{"compound": "Pd3Se4", "space_group": "R-3m", "method": "rVV10", "DOS within ~0.4 eV of EF [states/eV per atom]": 0.450}
{"compound": "SrAg3Ga2", "space_group": "C2/m", "method": "HSEsol", "DOS within ~0.4 eV of EF [states/eV per atom]": 0.382}
{"compound": "Y3Pd2Zn", "space_group": "P-3m1", "method": "HSE06", "DOS within ~0.4 eV of EF [states/eV per atom]": 0.543}
{"compound": "HfRuPtSi2", "space_group": "I-4m2", "method": "r²SCAN", "DOS within ~0.4 eV of EF [states/eV per atom]": 0.338}
{"compound": "MgRh4ZnGa2", "space_group": "P4/mmm", "system": "substitutional Hg on the Zn site, 1/4 substitution", "method": "HISS", "DOS within ~0.4 eV of EF [states/eV per atom]": 0.222}
{"compound": "Mg4Sc3TiRh4Pt4", "space_group": "P-42m", "method": "MS-B86bl", "DOS within ~0.4 eV of EF [states/eV per atom]": 0.410}
{"compound": "Ba2CoPtO6", "space_group": "I4/mmm", "system": "Pd substituting for Pt, 1 in 4", "method": "r²SCAN", "remark": "not the ground state; doubtful: the run may have ended in a false, metastable or unconverged electronic or spin state", "DOS within ~0.4 eV of EF [states/eV per atom]": 0.427, "near-EF spin polarization [%]": -80.88, "net spin magnetization integrated over the cell [Bohr magnetons]": 20, "max. atomic spin moment ms [Bohr magnetons]": 2.940}
{"compound": "Pd9Al2Bi", "space_group": "P4/mmm", "system": "substitutional Cd on the Bi site, 1/4 substitution", "method": "HSE06", "DOS within ~0.4 eV of EF [states/eV per atom]": 0.319}
{"compound": "Sc5Ru4Ga", "space_group": "P4/mmm", "system": "substitutional Cd on the Ga site, 1/4 substitution", "method": "r2SCAN+SOC", "DOS within ~0.4 eV of EF [states/eV per atom]": 0.647}
{"compound": "In3GaAl2P3Sb2As", "space_group": "R3", "method": "AM05", "DOS within ~0.4 eV of EF [states/eV per atom]": 0.070}
{"compound": "CaZn2Sn2", "space_group": "P4/nmm", "method": "vdW-DF2", "DOS within ~0.4 eV of EF [states/eV per atom]": 0.252}
{"compound": "CuInGe2O6", "space_group": "R3", "method": "SOGGA", "DOS within ~0.4 eV of EF [states/eV per atom]": 0.668}
{"compound": "Sn2HgS3", "space_group": "I4/mmm", "system": "neutral antisite Sn on the S sublattice (next to 4 Hg and 2 Sn), periodic cell with 30 atoms", "method": "HSE06", "DOS within ~0.4 eV of EF [states/eV per atom]": 0.186}
{"compound": "Hf2ZrFe4Ge4", "space_group": "C2/m", "system": "neutral antisite Zr on the Hf sublattice, periodic cell with 33 atoms", "method": "rVV10", "DOS within ~0.4 eV of EF [states/eV per atom]": 0.824, "near-EF spin polarization [%]": -29.50, "net spin magnetization integrated over the cell [Bohr magnetons]": 16.6, "max. atomic spin moment ms [Bohr magnetons]": 1.897}
{"compound": "Y4As3Te", "space_group": "Pmmm", "method": "HSE06", "DOS within ~0.4 eV of EF [states/eV per atom]": 0.210}
{"compound": "ZrNbW4", "space_group": "F-43m", "system": "substitutional Hf on the W site, 1/16 substitution", "method": "r²SCAN", "DOS within ~0.4 eV of EF [states/eV per atom]": 0.450}